Computed values

- reaction Mo((CH3)3CN)N* → Mo((CH3)3CN)* + N* on Mo/N-terminated β-Mo2N(001): rev-vdW-DF2 Mo-N bond length in the transition state (breaking bond) 2.78 Å, imaginary frequency of the transition state (magnitude, rigid slab) 65 cm-1, Bader charge on the adsorbate in the transition state (net) -1.21 e, E_ZPE(TS) − E_ZPE(IS) -0.02 eV
- the reaction Mo(CO)2(NO)* → Mo(CO)2* + NO* on Mo(321): rev-vdW-DF2 (remark: the saddle has no imaginary mode on a rigid slab) Mo-N bond length in the transition state (breaking bond) 3.32 Å, Bader charge on the adsorbate in the transition state (net) -3.44 e, E_ZPE(TS) − E_ZPE(IS) -0.01 eV
- reaction Mo(N(CH3)2)2* + H* → Mo(N(CH3)2)* + HN(CH3)2* on Si-terminated tetragonal MoSi2(112): rev-vdW-DF2 Mo-N bond length in the transition state (breaking bond) 2.53 Å, TS N···H distance (bond formation) 1.37 Å, imaginary frequency of the transition state (magnitude, rigid slab) 1082 cm-1, Bader charge on the adsorbate in the transition state (net) -0.84 e, E_ZPE(TS) − E_ZPE(IS) -0.04 eV
- the reaction Mo(N(CH3)2)* + H* → Mo* + HN(CH3)2* on Si-terminated Mo3Si(110): rev-vdW-DF2 (remark: the saddle is only one stage's, and another may be higher; DFT didn't follow the whole path) Mo-N bond length in the transition state (breaking bond) 2.11 Å, TS N···H distance (bond formation) 1.60 Å, imaginary frequency of the transition state (magnitude, rigid slab) 1145 cm-1, Bader charge on the adsorbate in the transition state (net) 0.03 e, E_ZPE(TS) − E_ZPE(IS) -0.10 eV